Computed values

At the r2SCAN+rVV10 level, a neutral Bi-site vacancy in Bi2O2Se [I4/mmm, no. 139] (under bismuth-rich conditions) shows a defect formation enthalpy ΔHf of 4.08 eV. According to r2SCAN, against HSE06's band edges, a C dopant on a N site in ScAl3N4 [Cm, no. 8] has a classical capture barrier height in the configuration coordinate diagram of 1.36 eV and an E_peak of the acceptor emission of 1.91 eV. At the r2SCAN+rVV10 level, Sc3TaN4 [P63/mmc, no. 194] shows a shear modulus G of 193 GPa and a modulus of elasticity of 463 GPa. At the DFT-PBEsol level, Y3TaN4(201) surface [Cmmm, no. 65] shows a work function Φ of 1.90 eV.